Computed values

r2SCAN-D4/SMD//B3LYP-D4 with 12 explicit outer waters run on ligand substitution [Fe(CH₃N₅)(OH)(H₂O)₄]²⁺ + CH₂N₅⁻ ⇄ [Fe(CH₃N₅)₂(OH)₂(H₂O)₂]⁺ + H₂O in aqueous medium, ligand, in any protonation state: 5-aminotetrazolate (remark: the same calculation in ωB97M-V/SMD missed its lab check; the method's mean absolute error on like measurements is 1.9 log units) finished: decadic logarithm of the complexation constant at 25 °C = 3.2
r2SCAN-D4/SMD//B3LYP-D4 with no outer waters run on aqueous equilibrium [Fe(CN)3(H2O)3]⁻ + CN⁻ ⇌ [Fe(CN)4(H2O)2]²⁻ + H2O, ligand, in any protonation state: cyanide (remark: the same calculation in ωB97M-V/SMD missed its lab check; the method's mean absolute error on like measurements is 8.8 log units; a species may have a lower form) finished: decadic logarithm of the complexation constant at 25 °C = 21.7
LC-ωPBE-D3(BJ)/SMD//B3LYP-D4 with no outer waters run on the aqueous equilibrium [Pd(H2O)4]²⁺ + C6H4N3⁻ ⇌ [Pd(C6H4N3)(H2O)3]⁺ + H2O, ligand, in any protonation state: benzotriazole (remark: the same calculation in ωB97M-V/SMD missed its lab check; the method's mean absolute error on like measurements is 8.8 log units) finished: decadic logarithm of the complexation constant at 25 °C = 22.3
ωB97M-V/SMD//B3LYP-D4 with 12 explicit outer waters run on binding of C₅H₇NO₄²⁻ to [Cu(H₂O)₄]⁺ in water to give [Cu(C₅H₇NO₄)(H₂O)]⁻ and 3 H₂O, ligand, in any protonation state: L-glutamate (remark: this method missed its lab check; the method's mean absolute error on like measurements is 1.8 log units) finished: decadic logarithm of the complexation constant at 25 °C = 7.4, standard Gibbs energy of reaction (ΔrG°) at 25 °C = -42.0 kJ mol⁻¹
ωB97M-V/SMD//B3LYP-D4 with 12 explicit outer waters run on aqueous equilibrium [GeCl4(H2O)] + Cl⁻ ⇌ [GeCl5(H2O)]⁻ (remark: this method missed its lab check; the method's mean absolute error on like measurements is 1.8 log units; a species often fell apart among outer waters) finished: decadic logarithm of the complexation constant at 25 °C = 0.4, standard Gibbs energy of reaction (ΔrG°) at 25 °C = -2.5 kJ mol⁻¹
r2SCAN-D4/SMD//B3LYP-D4 with no outer waters run on aqueous equilibrium [Cu(H2O)4]⁺ + S2O3²⁻ ⇌ [Cu(S2O3)(H2O)3]⁻ + H2O, ligand, in any protonation state: thiosulfate (remark: the same calculation in ωB97M-V/SMD missed its lab check; the method's mean absolute error on like measurements is 8.8 log units) finished: decadic logarithm of the complexation constant at 25 °C = 18.8
LC-ωPBE-D3(BJ)/SMD//B3LYP-D4 with no outer waters run on reaction of [Hg(NH₃)₂(H₂O)₃]²⁺ with NH₃ in water to give [Hg(NH₃)₃(H₂O)₂]²⁺ and H₂O (remark: the same calculation in ωB97M-V/SMD missed its lab check; the method's mean absolute error on like measurements is 8.8 log units) finished: decadic logarithm of the complexation constant at 25 °C = 3.6
DLPNO-CCSD(T)/CBS//B3LYP-D4 plus ωB97M-V/SMD solvation with no outer waters run on C₃H₆NO₃⁻ binding to [In(H₂O)₆]³⁺ in water to give [In(C₃H₆NO₃)(H₂O)₄]²⁺ with release of 2 H₂O, ligand, in any protonation state: L-serinate (remark: the same calculation in ωB97M-V/SMD missed its lab check; the method's mean absolute error on like measurements is 9.5 log units) finished: decadic logarithm of the complexation constant at 25 °C = 20.7
ωB97M-V/SMD//B3LYP-D4 with 12 explicit outer waters plus a DLPNO-CCSD(T) correction found without them run on aqueous complexation reaction [Ga(NH₃)₂(H₂O)₄]3+ + NH₃ = [Ga(NH₃)₃(H₂O)₃]3+ + H₂O (remark: the same calculation in ωB97M-V/SMD missed its lab check; the method's mean absolute error on like measurements is 2.3 log units) finished: decadic logarithm of the complexation constant at 25 °C = 4.0
ωB97M-V/SMD//B3LYP-D4 with 12 explicit outer waters run on formation of [Co(H₂PO₄)(H₂O)₅]²⁺ from [Co(H₂O)₆]³⁺ and H₂PO₄⁻ in aqueous solution with release of H₂O, ligand, in any protonation state: phosphate (remark: this method missed its lab check; the method's mean absolute error on like measurements is 1.8 log units; a structure keeps a stray imaginary mode) finished: decadic logarithm of the complexation constant at 25 °C = 3.1, standard Gibbs energy of reaction (ΔrG°) at 25 °C = -17.7 kJ mol⁻¹
DLPNO-CCSD(T)/CBS//B3LYP-D4 plus ωB97M-V/SMD solvation with no outer waters run on anation of aqueous [ZrCl₄(H₂O)₂] by Cl⁻ to give [ZrCl₅(H₂O)]⁻ and H₂O (remark: the same calculation in ωB97M-V/SMD missed its lab check; the method's mean absolute error on like measurements is 9.5 log units) finished: decadic logarithm of the complexation constant at 25 °C = 9.2
ωB97M-V/C-PCM//B3LYP-D4 with no outer waters run on reaction of [Hg(H₂O)₆]²⁺ with C₂O₄²⁻ in water to give [Hg(C₂O₄)(H₂O)₃] and 3 H₂O, ligand, in any protonation state: oxalate (remark: the same calculation in ωB97M-V/SMD missed its lab check) finished: decadic logarithm of the complexation constant at 25 °C = 20.0
PBE0-D3(BJ)/SMD//B3LYP-D4 with no outer waters run on reaction of [Cu(H₂O)₆]²⁺ with C₇H₄O₃²⁻ in water to give [Cu(C₇H₄O₃)(H₂O)₄] and 2 H₂O, ligand, in any protonation state: salicylate (remark: the same calculation in ωB97M-V/SMD missed its lab check; the method's mean absolute error on like measurements is 8.8 log units) finished: decadic logarithm of the complexation constant at 25 °C = 26.6
r2SCAN-D4/SMD//B3LYP-D4 with 12 explicit outer waters run on the aqueous equilibrium [Mg(H2O)6]²⁺ + C2O4²⁻ ⇌ [Mg(C2O4)(H2O)4] + 2 H2O, ligand, in any protonation state: oxalate (remark: the same calculation in ωB97M-V/SMD missed its lab check; the method's mean absolute error on like measurements is 1.9 log units) finished: decadic logarithm of the complexation constant at 25 °C = 6.7
ωB97M-V/SMD//B3LYP-D4 with no outer waters run on ligand substitution [Ru(NO₃)₂(H₂O)₄]⁺ + NO₃⁻ → [Ru(NO₃)₃(H₂O)₃] + H₂O in aqueous solution, ligand, in any protonation state: nitrate (remark: this method missed its lab check; the method's mean absolute error on like measurements is 8.1 log units) finished: decadic logarithm of the complexation constant at 25 °C = 3.9, standard Gibbs energy of reaction (ΔrG°) at 25 °C = -22.1 kJ mol⁻¹
PBE0-D3(BJ)/SMD//B3LYP-D4 with no outer waters run on aqueous equilibrium [MnF4(H2O)2]⁻ + F⁻ ⇌ [MnF5]²⁻ + 2 H2O (remark: the same calculation in ωB97M-V/SMD missed its lab check; the method's mean absolute error on like measurements is 8.8 log units) finished: decadic logarithm of the complexation constant at 25 °C = 9.2